{"compound": "Zn₂SiO₄", "space_group": "Pbca", "system": "interstitial Al atom", "method": "r2SCAN, against HSE06's band edges", "defect's deepest level, from the nearer band edge [eV]": 1.29}
{"compound": "ordered Ag₅Sn₀.₁₂₅Si₀.₈₇₅O₄", "space_group": "Cm", "method": "HSEsol", "theoretical band gap with spin-orbit coupling [eV]": 1.54, "density [g/cm³]": 7.65, "energy above competing phases [meV/atom]": 33}
{"compound": "PbUF₆", "space_group": "Fm3̄m", "method": "r2SCAN+rVV10", "volume [Å³ per atom]": 24.7}
{"compound": "PtB", "space_group": "R3̄m", "method": "r2SCAN", "shear modulus [GPa]": 65, "Young's modulus [GPa]": 177}
{"compound": "CuInOS", "space_group": "C2/m", "system": "neutral Cu-site vacancy", "method": "r2SCAN", "change of the net moment by a vacancy [μB]": 0.00}
{"compound": "Sc₄Sb₃S", "space_group": "R3̄m", "method": "r2SCAN+rVV10", "volume [Å³ per atom]": 23.1}
{"compound": "Ag₃AsSe₃", "space_group": "R3c", "method": "r2SCAN", "density [g/cm³]": 6.29, "energy above competing phases [meV/atom]": 18, "cohesive energy [eV/atom]": 2.86}
{"compound": "ordered Hf₁.₅Zr₀.₅N", "space_group": "C2/m", "method": "r2SCAN", "density [g/cm³]": 11.52, "energy above competing phases [meV/atom]": 9, "cohesive energy [eV/atom]": 7.08, "states at Fermi level [per eV per atom]": 0.73}